DFT results

NdCoAl4 in Pmma
functional: r²SCAN
mean energy of a set of vacancies: 1.32 eV

TaNi$_{3}$Pt$_{4}$ in I4/mmm, #139
functional: r²SCAN
mean energy of a set of vacancies: 1.11 eV

La$_{3}$MgAl$_{2}$ in P-3m1, #164
functional: r²SCAN
mean energy of a set of vacancies: 0.89 eV

PtAl$_{5}$ in I4/mcm, #140
functional: r²SCAN
mean energy of a set of vacancies: 0.77 eV

CaMg4Cu2 in P42/mnm
functional: r²SCAN
mean energy of a set of vacancies: 1.16 eV

Sc$_{2}$Ni$_{2}$In in Cmmm, #65
functional: r²SCAN
mean energy of a set of vacancies: 1.66 eV

MnFe6Ge in Fm-3m
functional: r²SCAN
mean energy of a set of vacancies: 1.60 eV

Fe3Rh in P4/mmm
functional: r²SCAN
mean energy of a set of vacancies: 2.03 eV